First-principles data

r²SCAN+rVV10 gives the cubic SiGe(110)/tetragonal Ga$_{2}$AsP(100) [zincblende (110)] heterojunction (remark: not checked against measurements) a valence offset (film less substrate) of 0.45 eV and a conduction offset (film less substrate) of -0.25 eV.
r²SCAN+rVV10 with HSE06 band edges gives orthorhombic AuSn$_{4}$(010)/cubic ErAuSn(100) (remark: this method failed a lab check: a barrier's change between two metals on one substrate; 4f levels left out) an electron barrier of -0.02 eV and a hole barrier of 0.05 eV.